zinc-blende CdS [F-43m] | r²SCAN | bulk modulus B 61 GPa; vs lab value: CdS (hexagonal, P63mc): bulk modulus = 59 GPa (polycrystal, 293 K)
monoclinic YScO2(O2) [No. 8] | r²SCAN | bulk modulus B 172 GPa
Mg2HgAs2 [Ibca] | r2SCAN+rVV10 | bulk modulus B 55 GPa
triclinic AlTiBO5 [No. 2] | r2SCAN+U | bulk modulus B 174 GPa
tetragonal Ba3RuH6O [No. 127] | r²SCAN | bulk modulus B 58 GPa
PrNdTe2 [P63mc] | r2SCAN+rVV10 | bulk modulus B 64 GPa
triclinic Cs4NiVO6 [No. 2] | r2SCAN+U | bulk modulus B 20 GPa
SrErAl3SiO3N4 [P63mc] | r²SCAN | bulk modulus B 169 GPa